Simulation summary

1. Al3NPAs (Cm): DFT (PBEsol) (remark: doubtful: it relaxed to a cell whose proportions differ from the given one's by over 8%) volume 17.1 Å³ per atom
2. intermetallic BaAuZn2 (R-3m): MACE-MPA-0 (machine-learned potential) (remark: without LO-TO splitting) highest zone-center phonon frequency 143 cm⁻¹
3. Ga2NP (P3m1): DFT (r2SCAN) (remark: without LO-TO splitting) highest zone-center phonon frequency 644 cm⁻¹
4. intermetallic WAg5 (R32): DFT (PBEsol) (remark: without LO-TO splitting) highest zone-center phonon frequency 184 cm⁻¹
5. MgZn4Se3Te2 (R3m), +1% biaxial strain in the (0001) plane: DFT (r2SCAN) lowest optical phonon at the zone centre (negative if imaginary) 29.19 cm⁻¹
6. LiRuF6 (lithium ruthenium fluoride) (P312), +1.2% biaxial strain in the (0001) plane: hybrid DFT (HSE06) calculated band gap 3.54 eV
7. intermetallic Ni2CuMg3 (P-3m1): SCAN density of states within about 0.2 eV of the Fermi level 0.476 states/eV per atom
8. Al2Ga2GeAs2Se (C2): MACE-MPA-0+D3(BJ) (machine-learned potential) bulk modulus 70 GPa
9. InSiO3 (P-31m): hybrid DFT (HSE06) elastic constant C33 188.7 GPa, elastic constant C44 45.09 GPa, highest zone-centre vibration of the computed cell 895.0 cm⁻¹, Poisson's ratio (Hill average) 0.303, longitudinal speed of sound in a polycrystal 6.766 km/s, transverse speed of sound in a polycrystal 3.598 km/s
10. InGaSeTe (P3m1), -1% biaxial strain in the (0001) plane: optB88-vdW energy relative to the unstrained cell 1.468 meV/atom, mean in-plane stress, positive in tension -0.752 GPa
11. Ca3Sn2PbTe6 (calcium tin lead telluride) (C2/m): PET-OMAD-S (machine-learned potential) volume 31.7 Å³ per atom
12. CoPd3 (P4/mmm): DFT-LDA (remark: doubtful) mean Fermi velocity 3.464 10⁵ m/s